DFT results

Calculations on ordered Ge0.75Si0.25 (#51) (-1.5% isotropic strain within the (010) plane) with GFN1-xTB (tight binding) yield a lowest Γ-point phonon frequency excluding acoustic modes (imaginary reported as negative) of 50.97 cm-1. With SOGGA, we obtain for Nb2VMn3 (#123) a lowest Γ-point phonon frequency excluding acoustic modes (imaginary reported as negative) of 104.7 cm-1. Calculations on SnTi2S2Se4 (C2) with rVV10 yield a lowest Γ-point phonon frequency excluding acoustic modes (imaginary reported as negative) of 39.32 cm-1. Calculations on Sn5SSe3Te (R3m) with DFT (PBEsol) yield a lowest Γ-point phonon frequency excluding acoustic modes (imaginary reported as negative) of 27.19 cm-1. Calculations on Y3CdAl3Ge2 (#189) with DFT (PBEsol) yield a lowest Γ-point phonon frequency excluding acoustic modes (imaginary reported as negative) of 87.06 cm-1, a ρ_ab (phonon-limited, 300 K) of 59.78 μΩ-cm, a ρ_ph(300 K) along c of 95.28 μΩ-cm, a λ of 0.432 and a conduction-electron mean free path at 300 K of 4.757 nm. With PET-OMat-S (machine-learned potential), we obtain for AgNi2InSb (P3m1) a lowest Γ-point phonon frequency excluding acoustic modes (imaginary reported as negative) of 81.84 cm-1. Calculations on Z-phase TaCrN (-1.5% isotropic strain within the (001) plane) with r2SCAN meta-GGA yield a lowest Γ-point phonon frequency excluding acoustic modes (imaginary reported as negative) of 113.6 cm-1. Calculations on Ca2Mg2AsS2Cl (#44) (using the Ca2Mg2AsSe2Cl cell parameters) with DFT (PBEsol) yield a lowest Γ-point phonon frequency excluding acoustic modes (imaginary reported as negative) of -104.9 cm-1, an average high-frequency dielectric constant of 6.079 and a zero-frequency electronic refractive index (directional average) of 2.466.